At the perturbation theory (r2SCAN) level, ordered CuGaTe1.5Se0.5 (space group C2, no. 5) shows an ε_inf specified in the AMSET settings of 11.3.

At the perturbation theory (r2SCAN) level, Na3InO3 (space group P-1, no. 2) shows an ε_inf specified in the AMSET settings of 3.1.